Q: What does DFT (r2SCAN) give for Ni8Sn in I4/mmm (ε_biax = +1.5% in the (001) plane)?
A: The lattice parameter a is 7.686 Å, the lattice constant c is 3.527 Å, the density ρ is 9.376 g/cm^3, the ⟨dNN⟩ is 2.448 Å, the minimum distance from Ni to its nearest neighbors is 2.419 Å and the longest Ni–neighbour distance in the first coordination sphere is 2.673 Å.

Q: What does DFT (r2SCAN) give for ZnSiN2 in I-42d (ε_biax = -1.2% in the (001) plane)?
A: The lattice parameter a is 4.390 Å, the lattice constant c is 8.407 Å, the density ρ is 4.979 g/cm^3, the ⟨dNN⟩ is 1.814 Å, the minimum distance from Si to its nearest neighbors is 1.742 Å and the longest Si–neighbour distance in the first coordination sphere is 1.742 Å.

Q: What does DFT (r2SCAN) give for MgAg2Al2 in C2/m?
A: The lattice parameter a is 13.26 Å, the unit cell dimension b is 4.454 Å, the lattice constant c is 3.023 Å, the density ρ is 5.603 g/cm^3, the ⟨dNN⟩ is 2.724 Å and the conventional unit cell angle β is 102.5 deg.

Q: What does r2SCAN+D3(BJ) give for CO2 in R-3c (remark: doubtful)?
A: The lattice parameter a is 9.784 Å and the lattice constant c is 12.09 Å.

Q: What does DFT (r2SCAN) give for BeZn3Se2Te2 in Pmm2?
A: The lattice parameter a is 4.078 Å, the unit cell dimension b is 4.090 Å, the lattice constant c is 11.55 Å, the density ρ is 5.327 g/cm^3, the ⟨dNN⟩ is 2.470 Å and the minimum distance from Te to its nearest neighbors is 2.461 Å.

Task: estimate the DFT (r2SCAN) result for ordered WGe0.5Si1.5 in P4/nmm.
Answer: lattice parameter a 4.583 Å, lattice constant c 7.893 Å, density ρ 10.51 g/cm^3 and ⟨dNN⟩ 2.601 Å

Task: estimate the r2SCAN+D3(BJ) result for Sn3S2Se4 in P3m1 (+0.5% uniaxial strain along [0001]).
Answer: lattice parameter a 3.769 Å, lattice constant c 18.49 Å, density ρ 5.372 g/cm^3, ⟨dNN⟩ 2.655 Å, minimum distance from Sn to its nearest neighbors 2.607 Å and longest Sn–neighbour distance in the first coordination sphere 2.698 Å

Task: estimate the DFT (r2SCAN) result for MgIr3 in Imm2 (-0.75% biaxial strain in the (001) plane).
Answer: lattice parameter a 2.728 Å, unit cell dimension b 8.736 Å, lattice constant c 4.785 Å, density ρ 17.50 g/cm^3, ⟨dNN⟩ 2.654 Å and minimum distance from Mg to its nearest neighbors 2.645 Å